DFT results

reaction of InCl₃ with SiHCl₃ to form In(SiCl₃)Cl₂ and HCl in the gas phase by ωB97X-D3(BJ) → activation entropy at 298 K and 1 bar (from separated reactants, singlet path) -153.9 J/(mol K), zero-point contribution to the activation enthalpy (from separated reactants, singlet path) -8.8 kJ/mol
isolated MgO(100) slab of 8 cation planes built from the B1 (Fm-3m) phase, double-sided adsorption, 2 HCl per side per (2×2) cell of 35 Å² by LDA on r2SCAN+rVV10 geometries (remark: not checked against measurements; sensitive to the arrangement of H) → magnitude of the difference between its faces' vacuum levels 1.50 eV
gaseous SiF2, p = 10 Pa, p(N₂) = 100 Pa by unimolecular rate theory on CCSD(T)//PBE0-D3(BJ) (remark: the same calculation in ωB97M-V missed its lab check on main-group rates) → log10 of an upper bound on the total one-step unimolecular decomposition rate in s⁻¹ (100 °C) -79.0, log10 of an upper bound on the total one-step unimolecular decomposition rate in s⁻¹ (200 °C) -60.2, log10 of an upper bound on the total one-step unimolecular decomposition rate in s⁻¹ (300 °C) -48.0, log10 of an upper bound on the total one-step unimolecular decomposition rate in s⁻¹ (400 °C) -39.5
Co-decorated Σ5 (210)[001] symmetric tilt GB in face-centred cubic Ir, substitutional at Ir site, 1.21 solute atoms/nm² by LDA → magnetic moment of the Co solute 1.21 μB
(Gd,Ce):HfO₂, tetragonal P42/nmc, 6.25% Gd plus 3.12% Ce cation-site substitution with compensating vacancies on 1.56% of O sites, σ = 0, single SQS configuration, Hf₂₉Gd₂CeO₆₃ by r2SCAN+rVV10 (remark: the tetragonal cell is distorted, and is tetragonal only on average) → density 10.258 g/cm³
O⁺ fragment ion production via e⁻ + MoOCl₄ → MoCl₄ + O⁺ + 2e⁻ in the gas phase by CCSD(T)//ωB97X-D3(BJ) (remark: not checked against measurements; some of this molecule's thresholds have a large triples correction) → thermochemical threshold energy at 0 K 18.33 eV
diamond cubic Si (Fd-3m), Tl on Si's site, charge 0, spin 1/2, about C3v symmetry, nucleus: Tl with 4 Si at 2.52 to 2.64 Å, part of the defect, 2.64 Å from the atom with the most spin by HSE06 (remark: probably depends on the cell's size; the isotropic part lacks core polarization) → isotropic ²⁰⁵Tl hyperfine coupling a -1389 MHz, axial ²⁰⁵Tl hyperfine coupling b (A∥ = a + 2b) 410 MHz
In-Zn-O in the amorphous phase (In:Zn at. ratio 1:2), Zn atom (bonded to 4 O; 3.79 Å from the defect) at an O vacancy (charge +2; the missing O was bonded to 4 In; nearest metals In at 2.4 Å, In at 2.4 Å, In at 2.5 Å, In at 2.7 Å and Zn at 3.0 Å) by HSE06 on r2SCAN geometries (remark: such values missed their lab check; a learned potential made the glass; the structure isn't a minimum in HSE06) → quadrupole coupling C_Q of ⁶⁷Zn -18.5 MHz
free-standing (110) slab of cubic (Fm-3m) HfO₂ with 3 cation layers, no adsorbates, symmetry imposed by r2SCAN+rVV10 (remark: not checked against measurements; keeps its phase only while its symmetry is held) → surface energy (mean of both faces) 2.20 J/m2, energy relative to the bulk monoclinic (P21/c) phase 1849.5 meV per cation, energy above the lowest structure found for this film 347 meV per cation, magnitude of the difference between its faces' vacuum levels 0.00 eV
aqueous conversion of [Sc(C4H4O6)(H2O)4]⁺ (pentagonal bipyramidal, singlet, ligand bound by 1 alcohol OH and 2 carboxyl O, protonated at alcohol O and coordinated alcohol O) to [Sc(C4H4O6)(H2O)3]⁺ (octahedral, singlet, ligand bound by 1 alcohol OH and 2 carboxyl O, protonated at alcohol O and coordinated alcohol O), balanced by liquid water; ligand, in any protonation state: L-tartrate by ωB97M-V/SMD//B3LYP-D4 with no outer waters (remark: not checked against measurements) → standard Gibbs energy change at 25 °C 13.9 kJ/mol
octafluorocyclobutane adsorbed on Ru(0001), with a full layer of H in fcc hollows, undissociated, 0.99 molecules/nm² by vdW-DF2 (remark: not checked against measurements) → adsorption energy (negative if bound) -0.33 eV
In-Ga-Zn oxide (amorphous, 1:2:1 metal atomic ratio), Zn atom (bonded to 4 O at 1.98 to 2.03 Å), pristine structure from quench run 3 by LAK on r2SCAN geometries (remark: such values missed their lab check; a learned potential made the glass) → quadrupole coupling C_Q of ⁶⁷Zn 26.6 MHz